Relaxed structures from a DFT study of an ordered monolayer of the sulfonic acid C12H26O3S (R-SO3H → RSO3* + H*, R = dodecyl, H* on a surface anion) on bare MgO(100)

They can include metastable forms, forms that only their symmetry keeps from distorting, and reference structures, such as a clean host or a free molecule. Many lattices were held, and may come from another functional. Learned potentials proposed many of the starting structures, and made any amorphous part.

A slab (24 C, 52 H, 15 Mg, 21 O and 2 S atoms), relaxed in rev-vdW-DF2 with the first 10 atoms held:
114
Lattice="-5.9328 2.9664 0 -2.9664 -5.9328 0 0 0 42" pbc="T T F"
O -4.468 -4.457 1
Mg -5.951 -2.973 1.04
Mg -2.985 -2.973 1.04
O -7.435 -1.491 1
O -4.468 -1.491 1
O -1.502 -1.491 1
Mg -5.951 -0.007 1.04
Mg -2.985 -0.007 1.04
Mg -0.018 -0.007 1.04
O -4.468 1.476 1
Mg -4.462 -4.456 3.111
Mg -7.425 -1.484 3.095
Mg -1.491 -1.5 3.141
O -5.976 -0.02 3.138
O -2.966 0.006 3.123
O -2.963 -5.906 3.178
O -5.955 -2.971 3.18
O -2.991 -3.01 3.18
Mg -4.495 -1.483 3.155
Mg -4.468 1.468 3.157
O -4.506 -1.476 5.198
O -1.528 -1.471 5.16
Mg -3.046 -0.061 5.224
O -4.406 1.463 5.207
O -4.474 -4.537 5.342
Mg -2.966 -2.815 5.322
Mg -5.945 2.794 5.336
Mg -5.952 -2.976 5.397
O -7.461 -1.48 5.504
Mg -5.886 0.056 5.494
H -4.262 -4.42 6.31
H -7.545 -1.487 6.494
O -3.278 -3.216 7.294
O -5.922 2.828 7.369
O -5.693 -2.973 7.451
O -6.268 0.402 7.486
S -4.392 -2.645 8.125
S -6.226 1.665 8.269
O -4.212 -1.253 8.437
H -4.008 1.13 8.783
O -1.47 -1.056 9.079
H -4.686 -4.641 9.307
C -4.84 1.523 9.383
H -2.272 -4.046 9.643
C -4.385 -3.624 9.611
H -7.57 -3.377 9.689
H -5.18 -3.19 10.241
H -5.586 -0.325 10.207
C -3.04 -3.652 10.332
H -2.721 -2.63 10.597
C -5.153 0.62 10.575
H -3.133 -0.119 10.688
H -5.914 1.1 11.216
H -3.551 -5.527 11.279
C -3.881 0.322 11.37
C -3.151 -4.539 11.575
H -7.005 -2.177 11.637
H -3.449 1.27 11.745
H -4.509 -1.582 12.186
H -3.902 -4.106 12.267
C -7.768 -1.761 12.326
H -2.047 -1.313 12.629
H -7.374 -0.779 12.649
C -4.094 -0.623 12.552
H -4.857 -0.206 13.239
H -5.362 2.276 13.203
C -2.799 -0.886 13.323
C -7.917 -2.685 13.536
H -5.859 -3.349 13.617
H -2.378 0.079 13.664
H -2.742 -5.227 14.225
H -3.377 -2.786 14.186
C -6.618 -2.925 14.304
C -2.966 -1.815 14.524
H -6.206 -1.957 14.646
H -6.84 0.49 14.602
H -3.724 -1.391 15.213
H -4.251 1.112 15.158
C -1.666 -2.055 15.29
C -6.793 -3.858 15.502
H -4.749 -4.567 15.59
H -1.255 -1.083 15.628
H -2.239 -3.953 16.161
H -7.547 -3.427 16.191
C -5.499 -4.121 16.273
C -1.826 -2.981 16.495
H -5.067 -3.159 16.606
H -5.709 -0.7 16.571
H -3.156 -0.068 17.141
H -2.582 -2.555 17.185
C -6.456 -0.252 17.257
C -2.729 0.895 17.48
H -0.688 0.186 17.604
H -6.029 0.721 17.566
H -7.061 -2.115 18.181
H -3.489 1.34 18.151
C -1.451 0.631 18.274
H -4.58 -1.876 18.51
C -6.613 -1.149 18.485
H -3.99 -4.341 18.619
H -2.082 -1.252 19.128
C -5.294 -1.408 19.213
H -7.336 -0.688 19.187
H -4.843 -0.441 19.499
C -1.663 -0.29 19.477
H -5.54 1.966 19.635
H -2.43 0.152 20.14
H -5.888 -3.264 20.197
C -0.383 -0.543 20.271
C -5.445 -2.287 20.453
H -2.935 -5.534 20.667
H -4.473 -2.476 20.936
H -6.491 1.747 21.123
H -6.104 -1.811 21.197

A slab (24 C, 52 H, 15 Mg, 21 O and 2 S atoms), relaxed in rev-vdW-DF2 with the first 10 atoms held:
114
Lattice="-5.9328 2.9664 0 -2.9664 -5.9328 0 0 0 42" pbc="T T F"
O -4.468 -4.457 1
Mg -5.951 -2.973 1.04
Mg -2.985 -2.973 1.04
O -7.435 -1.491 1
O -4.468 -1.491 1
O -1.502 -1.491 1
Mg -5.951 -0.007 1.04
Mg -2.985 -0.007 1.04
Mg -0.018 -0.007 1.04
O -4.468 1.476 1
O -2.998 -2.95 3.139
Mg -7.462 -1.514 3.141
Mg -4.459 -1.504 3.099
Mg -4.472 1.497 3.084
O -5.949 2.931 3.125
Mg -4.444 -4.449 3.188
O -5.945 -2.983 3.177
Mg -1.503 -1.481 3.154
O -5.901 -0.013 3.172
O -3.026 0.013 3.199
O -7.428 -1.545 5.125
O -1.504 -1.5 5.182
Mg -6.087 0.014 5.24
O -4.478 -4.393 5.262
Mg -2.83 -0.014 5.326
Mg -2.897 -3.059 5.424
Mg -5.977 -2.959 5.397
O -4.417 -1.514 5.452
O -4.493 1.458 5.517
Mg -3.063 -5.874 5.566
H -4.49 -1.274 6.414
H -4.466 1.322 6.498
O -5.874 -0.181 7.274
O -2.993 -0.008 7.365
O -2.322 -3.628 7.526
O -6.536 -2.5 7.532
O -0.568 -0.23 7.639
S -6.887 -1.091 7.879
S -1.868 -0.149 8.347
H -4.411 -3.783 8.663
C -4.859 -4.564 9.296
O -2.097 -1.223 9.297
H -5.927 -4.334 9.439
H -5.504 0.844 9.472
C -6.719 -0.924 9.662
H -1.728 -3.421 9.971
H -4.586 -0.595 9.973
H -6.662 -1.952 10.052
C -5.54 -0.057 10.106
H -3.108 -5.099 10.452
C -4.127 -4.711 10.627
H -3.577 -2.617 10.724
H -1.672 0.463 11.245
C -4.063 -3.374 11.367
H -4.549 2.156 11.43
H -5.093 -3.009 11.544
C -5.747 0.363 11.563
H -6.721 0.883 11.635
H -3.682 0.758 12.095
C -4.656 1.283 12.105
H -5.818 -0.533 12.212
H -2.309 -3.851 12.548
C -3.329 -3.45 12.706
H -2.712 -1.381 12.726
H -3.839 -4.173 13.372
C -3.24 -2.089 13.395
H -6.692 -2.383 13.463
H -4.261 -1.68 13.524
C -4.963 1.774 13.52
H -5.929 2.316 13.511
H -5.89 -3.805 14.149
C -6.852 -3.259 14.122
H -5.111 0.898 14.183
H -1.518 -2.524 14.633
C -2.541 -2.118 14.752
H -1.918 -0.047 14.751
H -3.072 -2.82 15.425
C -2.469 -0.742 15.415
C -7.199 -2.774 15.529
H -8.153 -2.214 15.496
H -5.924 -1.024 15.52
H -3.492 -0.327 15.508
H -7.383 -3.653 16.179
H -5.17 -2.467 16.214
C -6.12 -1.901 16.168
H -0.784 -1.171 16.702
H -4.129 -4.625 16.796
C -1.806 -0.757 16.791
C -1.742 0.622 17.446
H -2.36 -1.45 17.455
H -7.438 -0.847 17.519
H -2.763 1.047 17.504
C -6.493 -1.422 17.57
H -5.201 0.316 17.61
H -6.706 -2.303 18.208
C -5.417 -0.569 18.241
H -4.473 -1.144 18.292
H -3.071 -5.756 18.789
C -4.089 -5.327 18.843
H -3.391 -3.285 18.873
C -4.023 -3.947 19.495
H -5.032 -3.494 19.492
H -1.706 -0.077 19.491
C -5.806 -0.105 19.644
H -6.741 0.481 19.586
H -4.451 1.604 19.718
H -6.039 -0.991 20.265
C -4.718 0.723 20.326
H -3.8 0.129 20.468
C -3.482 -3.983 20.923
H -2.476 -4.431 20.954
H -5.041 1.087 21.315
H -3.413 -2.973 21.358
H -4.136 -4.586 21.575

A slab (24 C, 52 H, 15 Mg, 21 O and 2 S atoms), relaxed in rev-vdW-DF2 with the first 10 atoms held:
114
Lattice="-8.8991 5.9328 0 -2.9664 -2.9664 0 0 0 42" pbc="T T F"
O -4.468 -1.491 1
O -1.502 -1.491 1
Mg -5.951 -0.007 1.04
Mg -2.985 -0.007 1.04
Mg -0.018 -0.007 1.04
O -7.435 1.476 1
O -4.468 1.476 1
Mg -8.917 2.96 1.04
Mg -5.951 2.96 1.04
O -7.435 4.442 1
Mg -4.469 -1.479 3.128
O -5.925 -0.039 3.139
Mg -7.444 1.481 3.128
Mg -4.479 1.484 3.144
O -8.957 2.986 3.14
O -5.954 2.957 3.093
Mg -10.388 4.439 3.111
O -2.95 -0.03 3.222
O -0.037 0.021 3.227
Mg -7.43 4.428 3.153
O -7.444 1.474 5.186
O -4.51 1.494 5.168
Mg -5.955 2.954 5.215
O -7.42 4.384 5.176
O -4.372 -1.533 5.392
Mg -6.067 0.103 5.355
Mg -3.079 0.119 5.379
Mg -8.828 2.844 5.417
Mg -8.787 5.82 5.385
O -1.514 -1.437 5.458
H -4.529 -1.367 6.362
H -1.48 -1.417 6.448
O -5.843 -0.32 7.303
O -9.197 2.759 7.42
O -8.67 5.731 7.438
O -3.026 0.238 7.453
S -3.264 1.525 8.21
S -10.405 2.753 8.296
H -7.265 3.38 8.547
O -4.585 1.689 8.777
H -4.058 -1.574 9.031
O -10.424 3.851 9.245
C -7.346 4.22 9.252
C -5.028 -1.396 9.522
H -8.195 1.274 9.693
H -8.323 4.159 9.755
H -5.056 -0.348 9.861
H -2.444 -0.429 10.206
C -9.152 1.288 10.242
C -2.311 0.568 10.643
H -6.254 2.126 10.602
H -9.193 2.223 10.827
H -3.151 -2.478 10.992
H -3.235 0.826 11.188
C -6.244 3.057 11.193
H -7.093 0.04 11.585
C -1.109 0.527 11.594
H -7.193 3.09 11.763
H -10.066 4.338 11.944
H -4.019 -1.496 12.172
C -5.068 3.019 12.165
C -1.113 -0.668 12.545
H -5.128 0.887 12.514
H -8.014 0.988 12.758
H -7.867 5.231 12.812
C -5.098 1.82 13.111
H -2.026 -0.657 13.171
C -8.777 5.214 13.444
H -2.971 1.766 13.483
H -6.039 1.832 13.692
H -8.749 3.074 13.747
H -2.797 -2.764 14.057
C -3.91 1.766 14.068
H -3.958 -0.37 14.393
C -8.73 3.995 14.363
H -6.851 -0.272 14.672
H -6.589 3.984 14.674
C -3.922 0.555 15
H -9.651 3.964 14.976
H -1.788 0.502 15.34
C -7.511 3.963 15.284
H -4.853 0.558 15.596
H -7.483 1.826 15.613
C -2.718 0.494 15.938
H -7.491 4.89 15.889
H -2.732 -1.646 16.244
C -7.477 2.753 16.217
H -2.688 1.416 16.55
H -5.342 2.757 16.559
H -8.408 2.728 16.814
C -2.717 -0.725 16.859
C -6.273 2.736 17.158
H -9.486 5.185 17.225
H -3.654 -0.742 17.445
H -6.251 0.601 17.504
C -1.524 -0.775 17.812
H -6.265 3.667 17.757
C -6.238 1.533 18.1
H -10.441 3.019 18.097
H -1.516 0.141 18.434
H -4.105 1.545 18.415
H -7.164 1.515 18.705
C -10.416 3.931 18.723
C -5.024 1.523 19.028
H -8.266 3.85 19.107
H -2.45 -2.019 19.314
H -4.958 -0.625 19.425
H -5.015 2.459 19.617
C -9.216 3.863 19.667
C -4.968 0.328 19.979
H -9.25 2.954 20.291
H -9.189 4.733 20.343
H -4.062 0.359 20.605
H -5.842 0.309 20.651

A slab (12 C, 26 H, 9 Mg, 12 O and 1 S atoms), relaxed in rev-vdW-DF2 with the first 6 atoms held:
60
Lattice="-5.9328 2.9664 0 -2.9664 -2.9664 0 0 0 42" pbc="T T F"
O -4.468 -1.491 1
O -1.502 -1.491 1
Mg -5.951 -0.007 1.04
Mg -2.985 -0.007 1.04
Mg -0.018 -0.007 1.04
O -4.468 1.476 1
Mg -4.459 -1.493 3.098
Mg -1.511 -1.482 3.15
O -5.931 -0.026 3.15
O -0.033 0.005 3.149
O -2.986 0.001 3.169
Mg -4.463 1.473 3.153
O -1.526 -1.484 5.182
O -4.446 1.459 5.239
Mg -6.023 0.067 5.266
Mg -5.864 2.873 5.334
O -4.524 -1.403 5.388
Mg -2.982 0.009 5.369
H -4.286 -1.612 6.341
O -0.422 0.192 7.291
O -2.803 -0.092 7.484
S -1.491 -0.415 8.134
O -7.147 1.167 8.456
H -4.507 -0.429 9.071
H -6.096 -1.133 9.394
C -5.051 -1.111 9.745
C -1.481 0.457 9.697
H -3.382 -2.516 9.985
H -2.018 -0.224 10.379
H -5.017 1.521 10.752
H -6.607 0.819 11.04
C -4.988 -0.598 11.19
C -5.56 0.802 11.394
H -3.937 -0.615 11.542
H -5.529 -1.307 11.849
H -2.561 -2.551 12.477
H -1.189 -0.296 12.753
C -5.493 1.251 12.854
C -6.07 2.643 13.099
H -4.441 1.225 13.202
H -6.034 0.518 13.486
H -3.106 -0.722 14.203
H -4.693 -1.456 14.458
C -3.048 -2.857 14.564
C -3.644 -1.473 14.815
H -7.929 0.093 14.913
H -6.548 2.33 15.184
H -3.683 1.082 15.946
H -5.262 0.33 16.194
C -3.602 -1.055 16.284
H -2.553 -1.063 16.638
C -4.213 0.319 16.55
H -4.131 -1.813 16.894
H -7.245 -0.086 17.702
C -4.174 0.725 18.024
H -5.856 2.114 17.982
C -4.795 2.097 18.282
H -3.124 0.718 18.373
H -4.698 -0.041 18.625
H -7.708 -0.589 19.346

A slab (12 C, 26 H, 9 Mg, 12 O and 1 S atoms), relaxed in rev-vdW-DF2 with the first 6 atoms held:
60
Lattice="-5.9328 2.9664 0 -2.9664 -2.9664 0 0 0 42" pbc="T T F"
O -4.468 -1.491 1
O -1.502 -1.491 1
Mg -5.951 -0.007 1.04
Mg -2.985 -0.007 1.04
Mg -0.018 -0.007 1.04
O -4.468 1.476 1
Mg -4.458 1.467 3.052
Mg -4.464 -1.491 3.192
Mg -1.52 -1.473 3.17
O -5.948 -0.01 3.175
O -3.008 0.02 3.151
O -5.926 2.931 3.163
O -7.389 1.415 5.193
Mg -3.06 -2.888 5.321
O -4.495 -1.445 5.255
Mg -5.94 -0.016 5.264
Mg -2.887 -0.1 5.597
O -4.421 1.436 5.637
H -4.663 1.667 6.575
O -6.002 2.839 7.323
O -2.486 -0.24 7.628
S -1.162 -0.596 8.219
O -6.891 0.976 8.582
H -4.227 -0.583 9.127
H -5.753 -1.374 9.54
C -4.694 -1.287 9.833
C -1.048 0.318 9.759
H -2.929 -2.589 9.945
H -1.483 -0.375 10.498
H -4.688 1.358 10.846
H -6.253 0.608 11.151
C -4.59 -0.762 11.271
C -5.201 0.619 11.491
H -3.525 -0.74 11.58
H -5.079 -1.485 11.954
H -8.156 0.229 12.595
H -0.84 -0.504 12.877
C -5.126 1.061 12.953
C -5.718 2.444 13.214
H -4.07 1.047 13.29
H -5.651 0.316 13.584
H -2.754 -0.934 14.348
H -4.338 -1.672 14.604
C -8.623 -0.106 14.683
C -3.287 -1.692 14.954
H -7.569 -0.125 15.027
H -6.186 2.106 15.298
H -3.322 0.848 16.116
C -3.237 -1.293 16.428
H -4.898 0.092 16.365
C -3.847 0.077 16.715
H -2.184 -1.305 16.775
H -3.76 -2.06 17.031
H -6.886 -0.343 17.895
C -3.799 0.466 18.193
H -5.49 1.844 18.179
H -2.747 0.46 18.534
C -4.426 1.831 18.47
H -4.316 -0.31 18.788
H -4.367 2.101 19.537

A slab (12 C, 26 H, 9 Mg, 12 O and 1 S atoms), relaxed in rev-vdW-DF2 with the first 6 atoms held:
60
Lattice="-5.9328 2.9664 0 -2.9664 -2.9664 0 0 0 42" pbc="T T F"
O -4.468 -1.491 1
O -1.502 -1.491 1
Mg -5.951 -0.007 1.04
Mg -2.985 -0.007 1.04
Mg -0.018 -0.007 1.04
O -4.468 1.476 1
Mg -4.453 1.47 3.091
O -5.93 2.939 3.146
Mg -4.48 -1.483 3.161
Mg -1.505 -1.486 3.151
O -5.952 0.002 3.174
O -3.003 0.005 3.151
Mg -3.055 -2.904 5.236
O -4.492 -1.492 5.208
O -7.42 1.463 5.234
Mg -2.909 -0.096 5.404
Mg -5.945 0.014 5.351
O -4.507 1.559 5.374
H -4.306 1.389 6.337
O -5.846 0.061 7.415
O -3.423 0.16 7.393
S -4.614 -0.094 8.264
H -4.602 2.182 8.789
O -4.523 -1.325 9.017
C -4.705 1.276 9.407
H -6.857 1.307 9.52
H -3.8 1.191 10.031
C -5.998 1.305 10.214
H -2.962 -2.488 10.438
H -6.078 0.398 10.84
H -2.292 -0.321 11.061
C -6.073 2.563 11.083
C -1.477 -0.258 11.807
H -5.246 2.563 11.818
H -4.45 -1.071 11.868
H -1.627 -1.11 12.497
C -4.568 -1.91 12.578
H -3.764 1.094 12.621
H -3.729 -1.821 13.295
C -2.922 1.203 13.332
H -5.946 0.399 13.364
H -3.031 0.365 14.047
C -6.024 -0.439 14.083
H -5.219 2.531 14.189
H -5.166 -0.321 14.771
H -1.462 -1.115 14.895
C -7.326 -0.309 14.874
C -7.463 1.018 15.619
H -4.431 1.823 15.598
H -3.69 -1.94 15.735
H -6.602 1.144 16.302
C -2.827 -1.819 16.417
H -2.85 0.338 16.434
H -2.896 -2.653 17.141
C -2.952 -0.489 17.16
H -5.134 -0.41 17.265
H -2.1 -0.383 17.855
C -4.26 -0.324 17.933
H -4.31 0.662 18.425
H -4.366 -1.095 18.713

A slab (24 C, 52 H, 21 Mg, 27 O and 2 S atoms), relaxed in rev-vdW-DF2 with the first 14 atoms held:
126
Lattice="-8.8991 2.9664 0 -2.9664 -5.9328 0 0 0 42" pbc="T T F"
O -4.468 -4.457 1
Mg -8.917 -2.973 1.04
Mg -5.951 -2.973 1.04
Mg -2.985 -2.973 1.04
O -10.401 -1.491 1
O -7.435 -1.491 1
O -4.468 -1.491 1
O -1.502 -1.491 1
Mg -8.917 -0.007 1.04
Mg -5.951 -0.007 1.04
Mg -2.985 -0.007 1.04
Mg -0.018 -0.007 1.04
O -7.435 1.476 1
O -4.468 1.476 1
Mg -4.458 -4.454 3.123
O -2.958 -2.988 3.143
O -5.977 -2.95 3.142
Mg -10.415 -1.487 3.081
Mg -7.42 -1.484 3.105
O -2.993 -0.012 3.115
Mg -4.45 1.475 3.149
O -8.887 2.961 3.147
O -8.917 -2.93 3.197
Mg -4.478 -1.496 3.159
Mg -1.508 -1.492 3.155
O -8.922 -0.055 3.213
O -5.973 -0.007 3.165
Mg -7.447 1.469 3.171
O -4.432 -4.454 5.107
O -7.398 -4.45 5.244
O -4.503 -1.477 5.238
O -1.55 -1.507 5.216
Mg -2.972 -0.004 5.244
O -7.433 1.488 5.223
Mg -8.918 -3.106 5.275
Mg -5.86 -3.082 5.374
Mg -3.062 -2.882 5.353
Mg -5.843 0.041 5.361
Mg -0.129 -0.046 5.382
Mg -8.931 0.14 5.409
O -7.47 -1.592 5.472
O -10.329 -1.523 5.566
H -7.303 -1.382 6.427
H -10.476 -1.421 6.539
O -3.675 -5.606 7.382
O -6.229 -0.185 7.406
O -3.068 -3.238 7.486
O -8.641 0.174 7.516
O -5.447 -3.859 7.643
S -4.053 -4.274 7.909
S -7.329 0.536 8.13
O -7.072 1.957 8.296
H -7.205 -2.219 8.916
H -1.486 -0.607 9.311
H -8.799 -1.804 9.575
C -3.872 -4.506 9.679
C -7.714 -1.695 9.745
C -7.328 -0.218 9.747
H -2.78 -4.578 9.824
H -6.298 -0.069 10.107
C -1.603 0.134 10.12
H -4.243 -3.596 10.178
H -2.687 0.309 10.235
H -7.551 -4.364 10.313
H -8.003 0.392 10.369
H -1.357 -2.494 10.739
C -7.301 -2.356 11.061
H -6.195 -2.362 11.122
H -8.926 -3.767 11.248
C -7.819 -3.782 11.216
H -8.81 2.459 11.297
C -1.014 -0.469 11.396
C -1.542 -1.883 11.645
H -2.642 -1.854 11.761
H -4.598 -0.566 11.78
H -7.646 -1.746 11.919
H -10.076 -1.629 12.141
H -1.217 0.173 12.276
H -6.164 -4.493 12.412
C -7.27 -4.469 12.467
C -4.826 0.045 12.676
H -5.931 0.065 12.753
H -8.715 0.399 12.758
C -9.819 0.395 12.858
H -2.508 -4.013 13.145
C -10.304 -1.041 13.051
H -4.541 -2.67 13.229
H -7.51 -3.856 13.357
H -7.004 2.169 13.583
H -1.136 -1.982 13.772
H -3.14 -0.656 13.834
C -4.243 -0.637 13.913
C -4.76 -2.059 14.128
H -5.865 -2.04 14.213
H -8.585 -1.737 14.168
C -9.689 -1.729 14.269
C -10.189 -3.157 14.484
H -11.292 -3.148 14.579
H -4.473 -4.777 14.701
H -4.469 -0.026 14.808
H -6.929 0.06 15.066
H -9.9 -1.128 15.175
H -3.063 -2.766 15.267
C -4.166 -2.738 15.36
C -4.689 -4.154 15.592
H -8.476 -3.852 15.612
H -5.793 -4.131 15.682
C -6.613 2.103 15.713
C -7.128 0.685 15.958
H -8.229 0.709 16.071
H -1.441 -0.946 16.179
H -4.377 -2.122 16.255
H -9.786 -3.21 16.608
H -6.871 -2.038 16.573
H -2.991 -4.837 16.74
C -4.094 -4.821 16.832
C -1.648 -0.307 17.054
H -5.41 -0.009 17.07
H -2.741 -0.308 17.208
C -6.509 0.024 17.19
C -7.046 -1.384 17.443
H -8.133 -1.365 17.625
H -4.317 -4.199 17.719
H -1.183 -0.782 17.933
H -6.697 0.66 18.075
H -6.567 -1.855 18.317

A slab (24 C, 52 H, 21 Mg, 27 O and 2 S atoms), relaxed in rev-vdW-DF2 with the first 14 atoms held:
126
Lattice="-8.8991 2.9664 0 -2.9664 -5.9328 0 0 0 42" pbc="T T F"
O -4.468 -4.457 1
Mg -8.917 -2.973 1.04
Mg -5.951 -2.973 1.04
Mg -2.985 -2.973 1.04
O -10.401 -1.491 1
O -7.435 -1.491 1
O -4.468 -1.491 1
O -1.502 -1.491 1
Mg -8.917 -0.007 1.04
Mg -5.951 -0.007 1.04
Mg -2.985 -0.007 1.04
Mg -0.018 -0.007 1.04
O -7.435 1.476 1
O -4.468 1.476 1
Mg -4.481 -4.455 3.131
O -5.951 -2.974 3.116
Mg -7.422 -1.495 3.132
Mg -1.522 -1.488 3.08
Mg -7.416 1.474 3.086
O -8.948 -2.984 3.158
O -2.955 -2.963 3.156
Mg -10.403 -1.491 3.173
Mg -4.455 -1.486 3.17
O -8.924 0.045 3.194
O -5.966 0.015 3.157
O -2.971 -0.031 3.153
Mg -4.479 1.471 3.174
O -8.914 2.908 3.193
O -4.501 -4.476 5.131
O -7.407 -1.483 5.138
Mg -5.949 -2.973 5.241
O -10.402 -1.486 5.244
Mg -2.972 -5.802 5.309
O -4.424 -1.5 5.251
Mg -8.932 -0.144 5.294
O -4.507 1.489 5.266
Mg -3.098 -3.03 5.412
Mg -8.813 -2.918 5.407
Mg -5.879 -0.108 5.408
Mg -3.052 0.09 5.414
O -7.424 1.526 5.525
O -1.5 -1.521 5.554
H -1.364 -1.449 6.529
H -7.589 1.398 6.491
O -8.691 -0.039 7.389
O -3.145 -5.801 7.455
O -6.319 -0.65 7.499
O -2.576 0.614 7.541
O -3.856 -3.449 7.57
O -8.099 -2.405 7.715
S -4.192 -4.843 7.926
S -7.688 -1.01 7.937
H -7.652 1.427 9.318
C -4.195 -4.922 9.722
C -7.683 -0.698 9.696
H -6.072 0.735 9.697
H -2.35 -3.782 9.833
H -4.111 -2.021 9.767
H -0.962 -0.034 9.945
H -5.248 -4.768 10.004
H -8.726 -0.823 10.029
C -7.139 0.701 9.975
H -7.067 -1.493 10.15
C -3.275 -3.921 10.422
C -3.923 -2.563 10.712
H -10.043 -2.73 10.884
H -4.912 -2.734 11.185
H -2.082 -1.527 11.176
H -3.931 0.211 11.198
H -2.971 -4.372 11.384
C -7.324 1.135 11.426
H -8.586 -3.472 11.539
C -9.683 -3.419 11.671
C -3.061 -1.723 11.656
H -8.404 1.158 11.673
C -3.69 -0.4 12.09
H -6.871 0.395 12.115
H -9.808 -0.775 12.447
H -6.575 -3.581 12.619
H -2.834 -2.319 12.563
H -4.66 -0.604 12.587
H -1.813 0.575 12.557
C -10.016 -2.84 13.043
C -2.791 0.392 13.043
H -11.118 -2.819 13.172
H -8.355 -1.463 13.171
C -9.457 -1.438 13.26
C -6.348 -4.209 13.504
H -9.64 -3.515 13.837
H -4.467 -3.228 13.938
H -2.569 -0.232 13.931
H -7.32 -4.39 14.003
H -6.281 -1.484 14.045
H -9.643 1.235 14.016
C -5.43 -3.429 14.447
C -9.85 -0.835 14.606
H -2.056 -3.779 14.688
H -8.193 0.543 14.745
C -9.295 0.569 14.828
C -6.037 -2.11 14.926
H -5.183 -4.06 15.324
H -7.003 -2.313 15.429
H -9.503 -1.5 15.421
H -4.164 -1.116 15.363
H -6 0.611 15.409
H -3.399 -5.671 15.64
C -5.132 -1.313 15.865
H -1.897 -1.726 16.235
C -9.692 1.162 16.179
C -5.749 0.016 16.308
H -7.97 2.444 16.443
C -9.074 2.53 16.459
H -3.889 1.078 16.716
H -4.895 -1.923 16.758
H -6.711 -0.182 16.818
H -9.401 0.461 16.986
C -4.839 0.835 17.221
H -3.143 -3.692 17.307
H -8.278 -4.149 17.521
C -0.618 0.161 17.795
H -1.718 0.278 17.792
C -2.923 -4.429 18.097
H -4.592 0.278 18.14
H -10.726 -1.566 18.151
H -0.392 -0.557 18.605
H -3.267 -4.008 19.054

A slab (24 C, 52 H, 21 Mg, 27 O and 2 S atoms), relaxed in rev-vdW-DF2 with the first 14 atoms held:
126
Lattice="-8.8991 2.9664 0 -2.9664 -5.9328 0 0 0 42" pbc="T T F"
O -4.468 -4.457 1
Mg -8.917 -2.973 1.04
Mg -5.951 -2.973 1.04
Mg -2.985 -2.973 1.04
O -10.401 -1.491 1
O -7.435 -1.491 1
O -4.468 -1.491 1
O -1.502 -1.491 1
Mg -8.917 -0.007 1.04
Mg -5.951 -0.007 1.04
Mg -2.985 -0.007 1.04
Mg -0.018 -0.007 1.04
O -7.435 1.476 1
O -4.468 1.476 1
Mg -4.441 -4.447 3.142
O -8.892 -2.962 3.147
Mg -7.437 -1.482 3.103
Mg -4.466 -1.502 3.102
O -3.009 -0.016 3.142
O -0.021 -0.006 3.115
Mg -7.454 1.471 3.133
Mg -4.469 1.479 3.147
O -2.999 -2.954 3.158
O -5.948 -2.945 3.19
Mg -10.4 -1.476 3.162
Mg -1.505 -1.507 3.157
O -8.905 -0.027 3.158
O -5.952 -0.04 3.183
O -4.434 -4.483 5.212
O -10.367 -1.514 5.25
Mg -2.915 0.026 5.212
Mg -0.007 -0.013 5.236
O -7.465 1.491 5.17
O -4.462 1.475 5.227
Mg -5.94 -3.129 5.349
Mg -8.996 -3.013 5.257
O -1.538 -1.463 5.255
Mg -5.959 0.151 5.334
O -7.423 -1.565 5.416
O -4.467 -1.416 5.398
Mg -8.998 0.078 5.412
Mg -2.904 -3.061 5.468
H -4.606 -1.525 6.372
H -7.36 -1.428 6.394
O -5.669 -2.873 7.372
O -8.63 0.018 7.445
O -6.189 0.02 7.376
O -3.24 -2.994 7.526
H -1.444 0.469 7.875
S -7.395 0.533 8.113
S -4.51 -3.144 8.293
O -7.375 1.977 8.295
C -4.723 -4.866 8.749
H -5.815 -4.973 8.87
H -7.408 -2.278 8.876
O -4.553 -2.337 9.492
H -8.95 -1.724 9.552
H -1.187 -1.48 9.6
C -7.858 -1.715 9.711
C -7.337 -0.278 9.706
H -2.904 -5.266 9.86
C -3.996 -5.293 10.018
H -6.275 -0.24 9.989
H -4.683 1.532 10.224
H -2.591 -0.806 10.414
C -1.486 -0.771 10.396
H -7.91 0.37 10.387
H -4.238 -4.582 10.828
C -7.482 -2.399 11.029
H -9.07 -3.871 11.129
C -7.963 -3.846 11.131
H -6.383 -2.378 11.131
H -10.083 -0.377 11.22
C -0.96 -1.258 11.744
H -4.692 -0.657 11.668
H -8.751 1.737 11.759
H -7.887 -1.821 11.882
H -2.562 -2.666 12.079
C -1.455 -2.67 12.057
H -6.318 -4.558 12.34
C -4.459 1.379 12.378
H -1.283 -0.561 12.544
C -4.963 -0.052 12.555
H -6.071 -0.048 12.596
H -10.056 -2.341 12.737
H -4.679 -2.774 13.138
H -7.69 -3.96 13.275
H -8.71 -0.279 13.346
C -9.818 -0.287 13.362
C -10.316 -1.71 13.609
H -2.524 -4.672 13.654
H -3.314 -0.752 13.77
C -4.42 -0.732 13.813
C -4.943 -2.154 14.017
H -6.051 -2.137 14.049
H -10.109 0.364 14.211
H -7.011 1.535 14.205
H -4.703 -4.865 14.659
H -4.676 -0.119 14.699
H -8.654 -2.359 14.837
C -9.761 -2.356 14.877
H -8.407 2.154 15.089
C -7.3 2.15 15.08
H -3.303 -2.846 15.247
C -4.409 -2.813 15.289
C -4.945 -4.223 15.53
H -6.051 -4.193 15.582
H -6.978 -0.541 15.63
H -10.029 -1.738 15.757
H -4.659 -2.177 16.16
H -1.698 -1.01 16.186
C -6.788 1.483 16.355
H -5.679 1.492 16.356
H -8.392 0.047 16.507
C -7.286 0.047 16.515
H -3.288 -4.882 16.749
C -4.393 -4.867 16.803
C -1.949 -0.352 17.035
H -3.046 -0.358 17.138
H -7.098 2.082 17.235
H -4.647 -4.229 17.669
H -5.681 -0.656 17.816
C -6.783 -0.636 17.785
H -7.138 -1.677 17.854
H -1.522 -0.802 17.945
H -7.128 -0.102 18.686
